Simulation summary

Task: estimate the LDA on r²SCAN+rVV10 geometries result for a free-standing (100) film of 8 cation layers cut from tetragonal (P42/nmc) Hf0.5Zr0.5O2 (indexed on a 3.6 × 3.6 × 5.2 Å cell, Hf and Zr in alternate planes, with 1 × (3 O replaced by 2 N) on each face per 37 Å² cell) (remark: not checked against measurements; the bare film is only metastable; it may have no barrier to the lower form; only metastable).
Answer: E$_{sub}$ per 2 N replacing 3 O (bare film reference, NH$_{3}$ source, H$_{2}$O by-product, negative if favorable) 4.240 eV

Task: estimate the TASK result for extra O atom at an interstitial site near the amorphous HfO$_{2}$/amorphous In$_{3}$GaZn$_{2}$O$_{8}$ interface (within amorphous In$_{3}$GaZn$_{2}$O$_{8}$, 5.4 Å off interface 2, attached to 2 O in charge state q = +2, to 2 In and 1 Zn in charge state q = -2) (remark: one site in one model; the glass itself may hold the carrier; includes a wider rearrangement of the stack; the defect moves or rebonds away from this site; not converged with the cell's size; its depth differs with its charge; the same calculation in HSE06 missed its lab check).
Answer: E$_{t}$ − E$_{v}$ (0/-2), a-In$_{3}$GaZn$_{2}$O$_{8}$ 0.32 eV

Task: estimate the rev-vdW-DF2 result for Rh(hfac)(CO)2 adsorbed on Rh(100) (hfac: hexafluoroacetylacetonate).
Answer: ΔE$_{ZPE}$,ads -0.1 eV, net adsorbate charge (Bader partitioning of the electron density) -1.11 e, adsorption-induced work function change at a coverage of one adsorbate per 1.82 nm² 0.35 eV and largest harmonic frequency of the adsorbed species 3085 cm-1

Q: What does r²SCAN with half a core hole give for an O atom (neighbours Ga at 1.81 Å (which has 4 O), Zn at 1.93 Å (4 O), Zn at 1.93 Å (4 O)) in low-density a-InGaZnO$_{4}$ (ρ = 5.53 g/cm³) (quenched sample no. 8, free of defects, convolved with a 1 eV broadening function, energies calibrated on the observed peak of ZnO) (remark: such values missed their lab check; a learned potential made the glass)?
A: The X-ray absorption onset E$_{onset}$ at the O K edge (0.25 Mb criterion) is 532.26 eV, the center of gravity of the O K-edge absorption from 528 to 548 eV is 538.89 eV and the photon energy at the only peak of the oxygen K-edge X-ray absorption spectrum is 537.4 eV.